We ran r²SCAN on ScPd6Pt (P4/mmm) and found that its width of hyperbolic range is 0.00 eV and its mean interband ε2 from 800 to 2500 nm is 46.

When KAlGeSe3 (P21/m) is calculated with r2SCAN+rVV10, the nearest neighbours (Ge–Se) is 2.43 Å, the nearest neighbours (Al–Se) is 2.51 Å and the nearest neighbours (K–Se) is 3.26 Å.

We ran r²SCAN on La2Ag3Al5 (P-4m2) and found that its calculated band gap is 0.00 eV.

We ran r²SCAN on Ir6Ga3Sn2B2 (P-62m) and found that its mean Bader charge (Ir) is -0.77 e, its mean Bader charge (Ga) is 0.78 e, its mean Bader charge (Sn) is 0.90 e and its mean Bader charge (B) is 0.23 e.

We ran r2SCAN+rVV10 on Nb3SeI3Cl4 (P3m1) and found that its calculated band gap is 0.99 eV.

We ran r²SCAN on Pd4AgTe (P2_1/m) and found that its electrons per atom (filled shells, Pd 4d) is 9.4, its band centre from the Fermi level (filled shells, Pd 4d) is -2.56 eV, its electrons per atom (filled shells, Ag 4d) is 9.9, its band centre from the Fermi level (filled shells, Ag 4d) is -4.24 eV, its electrons per atom (filled shells, Te 5s) is 1.7 and its band centre from the Fermi level (filled shells, Te 5s) is -12.48 eV.

When KNaFe2I8 (C2/m) is calculated with r2SCAN+U+rVV10, the net magnetic moment is 0.00 μB/atom.

When ZrSnSe3S (Pmn2_1) is calculated with r2SCAN+rVV10, the mean Bader basin volume (Zr) is 13.2 Å³, the mean Bader basin volume (Sn) is 16.5 Å³, the mean Bader basin volume (Se) is 31.7 Å³ and the mean Bader basin volume (S) is 29.6 Å³.

We ran r2SCAN+rVV10 on indium(I) selenide (In2Se) (I4_1/amd) and found that its unscreened plasma energy of free electrons is 2.97 eV, its least unscreened plasma energy over polarisations is 2.86 eV, its lowest plasmon is 13.53 eV, its sunlight absorbed by an opaque piece is 47 %, its daylight through a 10 nm film is 19 % and its width of hyperbolic range is 0.00 eV.

We ran r2SCAN+rVV10 on C14H10F4I2N6 (P2_1/c) and found that its mean Bader basin volume (C) is 9.0 Å³, its mean Bader basin volume (H) is 5.1 Å³, its mean Bader basin volume (N) is 15.4 Å³, its mean Bader basin volume (I) is 41.1 Å³ and its mean Bader basin volume (F) is 15.0 Å³.

When Bi7Ti4TaO21 (C2) is calculated with r2SCAN shifted to the HSE06 gap, the refractive index at 589 nm (along b) is 2.42, the refractive index at 589 nm (nearly perpendicular to the bc plane) is 2.42 and the refractive index at 589 nm (at 4° from c) is 2.47.

When Co8Ni (I4/mmm) is calculated with r²SCAN, the formation energy is 0.01 eV/atom.

When α-Sr2GeN2 is calculated with HSE06, the calculated least direct gap is 0.33 eV, the calculated band gap with spin-orbit coupling is 0.32 eV and the calculated least direct gap with spin-orbit coupling is 0.32 eV.

We ran r²SCAN on sodium heptafluoroniobate (Na2NbF7) (C2/c) and found that its mean Bader charge (Na) is 0.92 e, its mean Bader charge (Nb) is 3.16 e and its mean Bader charge (F) is -0.72 e.

When Fr3RbNa2Bi2 (P3m1) is calculated with r2SCAN+rVV10, the hole mass (in the ab plane) is 3.0 m_e and the hole mass (along c) is 3.5 m_e.

We ran r2SCAN+rVV10 on RbAg4Cl7 (Immm) and found that its interband ε2 (3 eV) is 0.15 and its interband ε2 (5 eV) is 1.1.

We ran r²SCAN on SrPd3B (Pm-3m) and found that its formation energy is -0.46 eV/atom.

We ran r2SCAN+rVV10 shifted to the HSE06 gap on Tl2LaPuS4 (P2/m) and found that its calculated onset above band gap is 0.20 eV, its onset of direct absorption at 10 per μm is 3.68 eV, its direct absorption at 589 nm is 0.00 per μm and its efficiency of an ideal solar cell 0.5 μm thick by direct absorption is 5.9 %.

When Cs2KV2F7 (I4/mmm) is calculated with r2SCAN+U, the energy above hull is 8 meV/atom and the density is 4.39 g/cm³.

When Ti6GeN (R-3m) is calculated with r²SCAN, the interband ε2 (3 eV) is 13 and the interband ε2 (5 eV) is 7.9.

When Ba4SnSb4 (P42/nmc) is calculated with r2SCAN+rVV10, the band centre from the valence band top (filled shells, Sb 5s) is -8.33 eV, the electrons per atom (filled shells, Sb 5p) is 4.5 and the band centre from the valence band top (filled shells, Sb 5p) is -1.34 eV.

When MoMnIr6 (P4/mmm) is calculated with r²SCAN, the bulk modulus is 324 GPa.

When CsAg2HfF8 (C2/m) is calculated with r²SCAN, the energy above hull is 89 meV/atom, the cohesive energy is 4.35 eV/atom, the density is 4.99 g/cm³ and the formation energy with spin-orbit coupling is -2.694 eV/atom.

We ran HSE06 on Ba2SnBiAs (P21/m) and found that its calculated band gap with spin-orbit coupling is 0.00 eV.